DFT results

Ag2Mn2TiSe6 in P-31m by r2SCAN+rVV10 (remark: doubtful: it includes the strain energy of another functional's geometry) → E_f -0.7 eV atom⁻¹
VPt12Pd3 in P4/mmm by PET-OMat-S (machine-learned potential) → E_f -0.2 eV atom⁻¹
ScRhCuAl in F-43m by LDA (remark: doubtful: it includes the strain energy of another functional's geometry) → E_f -0.7 eV atom⁻¹
Ga2S3 (gallium(III) sulfide) in Cm by SevenNet-l3i5+D3(BJ) (machine-learned potential) → E_f -0.7 eV atom⁻¹ [measured: Ga2S3 (Cc): formation enthalpy = -122.8 kcal/mol (298 K)]
VSn2PtS8 in Cm, atomically thin sheet, 1 monolayer by r2SCAN+D3(BJ) → E_f -0.6 eV atom⁻¹
In3GaSb2As2 in Amm2 by PET-MAD-S 1.6 (machine-learned potential) → E_f -0.2 eV atom⁻¹
Hf3TiS2Se6 in C2/m by optPBE-vdW (remark: doubtful: it includes the strain energy of another functional's geometry) → E_f -1.4 eV atom⁻¹
NbAuSe2 in P6_3/mmc by PET-OMAD-S (machine-learned potential) → E_f -0.6 eV atom⁻¹
Sc2PtSn in P2_1/m by r2SCAN → E_f -1.1 eV atom⁻¹
Sn2Si3Ge2C in Pm by PET-OMat-S (machine-learned potential) → E_f 0.3 eV atom⁻¹
Bi4MoWO12 in C2 by r2SCAN → E_f -1.8 eV atom⁻¹
Hf2TaSe3Te3 in Cm, atomically thin sheet, 1 monolayer by TM (remark: doubtful: it includes the strain energy of another functional's geometry) → E_f -0.9 eV atom⁻¹
Mg2AuAg in Fm-3m by LDA (remark: doubtful: it includes the strain energy of another functional's geometry) → E_f -0.5 eV atom⁻¹
LaRh4Ge2 in P4_2/mnm by PBEsol → E_f -0.7 eV atom⁻¹
Zr2CoSi2 in C2/m by WC (remark: doubtful: it includes the strain energy of another functional's geometry) → E_f -1.0 eV atom⁻¹
CdSn5Te6 in C2/m by SCAN (remark: doubtful: it includes the strain energy of another functional's geometry) → E_f -0.2 eV atom⁻¹
RbBeCl3 in Cmc21 by r2SCAN → E_f -1.9 eV atom⁻¹
ordered MoSe0.5Te1.5 in P2/m by LDA (remark: doubtful: it includes the strain energy of another functional's geometry) → E_f -0.3 eV atom⁻¹
Sc4HfN5 in Immm by PBEsol → E_f -2.1 eV atom⁻¹
Hf2VSnSe8 in P2/m by rVV10 (remark: not the ground state) → E_f -0.8 eV atom⁻¹
GdY3Cu2O8 in Amm2 by PBEsol → E_f -2.8 eV atom⁻¹
PtS2Cl2 in C2/m by vdW-DF2 (remark: doubtful: it includes the strain energy of another functional's geometry) → E_f -0.4 eV atom⁻¹
RhIn2 in Fm-3m by PBEsol → E_f -0.3 eV atom⁻¹
Sc2LiAgSe4 in Ima2 by HSE06 → E_f -1.5 eV atom⁻¹
Mg3V2O8 (magnesium orthovanadate) in R-3m by r2SCAN → E_f -2.8 eV atom⁻¹
Hf2Sn2PtSe10 in Cm by rev-vdW-DF2 (remark: doubtful: it includes the strain energy of another functional's geometry) → E_f -0.7 eV atom⁻¹
Y3IrAu2In3 in P-62m by vdW-DF-C09 (remark: doubtful: it includes the strain energy of another functional's geometry) → E_f -0.8 eV atom⁻¹
Ga2In3BAsSb5 in Pmm2 by PET-OMAD-S (machine-learned potential) → E_f 0.0 eV atom⁻¹
In2Sb4Te9 in Cm, atomically thin sheet, 1 monolayer by r2SCAN+D3(BJ) → E_f -0.2 eV atom⁻¹
BaPdO3 in C2/m by r2SCAN → E_f -1.7 eV atom⁻¹
Mn4AlGa3Ge4 in I4mm by SOGGA → E_f -0.2 eV atom⁻¹
Zr3HfTi2Ge2P in Amm2 by HSE06 (remark: doubtful: it includes the strain energy of another functional's geometry) → E_f -1.0 eV atom⁻¹